Calculated properties

Task: estimate the r²SCAN result for ordered SrHf0.5Ti0.5O3 (Pmm2) (-1.5% (001) biaxial strain).
Answer: mean atomic volume 12.8 A^3/atom

Q: What does PBE give for La2NiIn5Ga5 (I-4m2) (-0.8% (001) biaxial strain)?
A: The mean atomic volume is 23.6 A^3/atom.

Q: What does PET-OMat-S (machine-learned potential) give for ordered Mg0.5Cd0.5S0.25Se0.25Te0.5 (Pmm2) (+0.5% (001) biaxial strain)?
A: The mean atomic volume is 30.7 A^3/atom.

Q: What does CHGNet 0.3.0 (machine-learned potential) give for Ti3MoCN (Imm2)?
A: The mean atomic volume is 12.7 A^3/atom.